First-principles data

Q: What does BEEF-vdW on rescaled rev-vdW-DF2 geometries give for substitutional Hf on the Ta site 0.9 Å below the N-terminated ε-TaN(10-11) surface (remark: the same calculation in rev-vdW-DF2 missed its lab check on pure metals)?
A: The Hf_Ta defect formation energy with chemical potentials from solid Hf and solid Ta is -0.95 eV and the segregation energy ΔE_seg referenced to a like site 3.3 Å beneath the surface (negative values favour this site) is -0.31 eV.

Q: What does LDA give for Sc/V co-doped tetragonal HfO2 (P42/nmc) with 3.12% Sc and 3.12% V on the cation sites (zero stress, one Hf30ScVO64 special quasirandom structure (SQS)) (remark: the same calculation in r2SCAN+rVV10 missed its lab check; the cell is held, and may deform if free; linear only in small fields; functionals disagree widely)?
A: The average low-frequency dielectric constant at constant strain is 47.7, the minimum principal static dielectric constant (clamped, constant strain) is 20.5, the intermediate principal component of the static permittivity tensor (clamped) is 60.1 and the largest principal static εr at constant strain is 62.6.

Task: estimate the rev-vdW-DF2 result for the reaction Ir(C2H4)2(acac)* → Ir(C2H4)(acac)* + C2H4* on Ir(111) precovered with 2.5 acac per nm² (1.61 nm² cell, acac: acetylacetonate) (remark: the barrier may be far too high, as the path may not begin at the reactant's lowest pose).
Answer: TS Ir···C distance (bond cleavage) 2.94 angstrom, abs(ν_imag) at the TS, rigid slab 82 1/cm, net Bader charge of the adsorbate at the transition state -0.34 e and zero-point energy correction to the forward activation energy -0.05 eV

Q: What does r2SCAN+rVV10 give for the reaction WCl5 → WCl4* + Cl* (dissociative adsorption) on bare α-Al2O3(0001) (1.37 nm² cell) (remark: not checked against measurements)?
A: The ΔE_rxn (separated reactants → product) is -3.29 eV and the reaction energy from separated reactants to product at the most stable site found is -3.76 eV.